Formula	Symmetry	Functional	Result	experiment
Ti3Al	P63/mmc	r²SCAN	density 4.26 g/cm³; energy above competing phases -41 meV/atom; states at Fermi level 0.54 per eV per atom	density 4.15 g/cm³ (α2 (DO19))
vanadium cobalt boride (VCoB3)	Cmcm, orthorhombic	a learned potential, quasi-harmonic to first order, on a structure that the potential relaxed and DFT didn't	thermal expansion along c at 300 K by a learned potential 4.7 10⁻⁶/K	-
intermetallic TaTc	Pm-3m, cubic	PBEsol	logarithmic mean energy of the phonons that couple 21.2 meV; product of λ and the phonons' mean square energy 74 meV²; thermodynamic critical field at 0 K 0 mT	-
strontium cobalt boride (SrCoB)	P4/nmm, tetragonal	PBEsol	product of λ and the phonons' mean square energy 118 meV²; logarithmic mean energy of the phonons that couple 23.4 meV	-
zirconium nitride iodide (ZrNI)	Ama2, orthorhombic	r2SCAN+rVV10	density 5.08 g/cm³; energy above competing phases 9 meV/atom; cohesive energy 5.73 eV/atom	ZrNI (FeOCl type, Pmmn): density 5.31 g/cm³ (X-ray density, X-ray powder diffraction)
TlICl	I4/mmm, tetragonal	r2SCAN+rVV10	energy of formation -0.71 eV/atom	-
palladium thiophosphate (Pd3P2S8)	P-3m1, trigonal	r2SCAN, of the electrons alone, at long wavelengths	refractive index 2.452; birefringence 0.017	-
Mg2Ga2Se2S3	P-3m1	a fit to the RPA's screening (on r2SCAN's bands)	inverse range of the screening 1.23 Å⁻¹	-
K2Au	Fm-3m	r2SCAN, for the best-conducting or the mean polarisation	energy of the lowest plasmon for the best-conducting or the mean polarisation 2.63 eV	-
intermetallic YHgTlPb	P4_2/mmc, tetragonal	PBEsol	mean linear thermal expansion at 300 K in the full quasi-harmonic approximation by PBEsol 23.7 10⁻⁶/K; share of the other modes' expansion at 300 K that stiffening modes cancel, by PBEsol 0.0 %; mismatch with 21 × 10⁻⁶/K of the mean linear thermal expansion at 300 K by PBEsol 0.7 10⁻⁶/K	-
titanium sesquioxide (Ti2O3)	Pbcn, orthorhombic	PBEsol	calculated band gap 0.00 eV	Ti2O3 (corundum): band gap 0.1 eV (approximate, low-temperature semiconducting phase)
caesium aluminate (CsAlO2)	Fd-3m, cubic	HSE06	calculated least direct gap 6.15 eV	-
intermetallic ScPdIn	P-62m, hexagonal	r²SCAN	volume 19.3 Å³/atom	-
Zr5Ru	C2/m	a learned potential, which relaxed it where DFT didn't	volume, as a learned potential alone relaxes it 20.85 Å³ per atom; formation energy, as a learned potential alone relaxes it -0.191 eV per atom; energy above rivals, as a learned potential alone relaxes it 45 meV per atom	-
intermetallic TiFeSn	F-43m, cubic	r²SCAN	spin polarisation of the current 1 %; lowest plasma frequency of any direction 3.34 eV; highest plasma frequency of any direction 3.34 eV; resistivity times mean free path 19.1 10⁻¹⁶ Ω m²; resistivity times mean free path, along the best axis 19.1 10⁻¹⁶ Ω m²; resistivity times mean free path, along the worst axis 19.1 10⁻¹⁶ Ω m²	-
rubidium chromium tin sulfide (RbCrSnS4)	Pm, monoclinic	r2SCAN+rVV10	density 3.60 g/cm³; energy above competing phases -16 meV/atom; cohesive energy 3.92 eV/atom	-
cesium bismuth magnesium selenide (CsBiMgSe3)	Cmcm, orthorhombic	r2SCAN+rVV10	density 5.23 g/cm³; energy above competing phases 22 meV/atom; cohesive energy 3.30 eV/atom	-
RaB2S4	C2/c, monoclinic	r2SCAN+rVV10	volume 21.4 Å³/atom	-
strontium rhodium hydride (SrRhH3)	Pm-3m, cubic	r²SCAN	energy of formation -0.61 eV/atom	-
lithium silver phosphide (Li2AgP)	P6_3/mmc, hexagonal	HSE06	calculated band gap 0.00 eV	-
intermetallic SrGa4	I4/mmm, tetragonal	phonons alone in PBEsol, at 300 K	mean free path of electrons at 300 K 12.8 nm	-
LaScGeH	I4/mmm	PBEsol	density 5.60 g/cm³; states at Fermi level 0.41 per eV per atom	-
ScZrCd2	Pm-3m	r²SCAN	net moment 0.13 μB/atom	-
PaNS	P4/nmm, tetragonal	r2SCAN+D4	calculated band gap 0.21 eV	-